gaseous RhH(chd), chd: 1,3-cyclohexadiene | ωB97X-D3(BJ) | dipole moment: 2.55 D
gaseous Zr(NMe2)3⁺, singlet, cation of: tris(dimethylamido)zirconium | ωB97X-D3(BJ) | Hirshfeld charge on the Zr atom: 0.90 e | Hirshfeld charge on each dimethylamido ligand: 0.04 e
a-In–Ga–Zn–O with cation ratio In:Ga:Zn = 3:1:2, In atom (with a share of the trapped electrons; neighbours O at 2.13, 2.17, 2.39 and 2.42 Å; nearest metal Zn at 2.63 Å; 2.0 Å from the defect) at an O vacancy (charge 0; the missing O was bonded to 3 In and 1 Zn; nearest metals Zn at 1.5 Å, In at 2.0 Å, In at 2.4 Å, In at 2.7 Å and In at 3.4 Å) | r²SCAN ΔSCF (remark: not checked against measurements; a learned potential made the glass; includes a lasting rearrangement of the glass) | core-level In 3d binding-energy shift (relative to its element's mean in the defect-free film): -0.45 eV
gas-phase dissociation ZnCl(hmds) → ZnCl + hmds, hmds: bis(trimethylsilyl)amido | r²SCAN-D4//ωB97X-D3(BJ) (remark: not checked against measurements) | bond dissociation energy at 0 K: 3.75 eV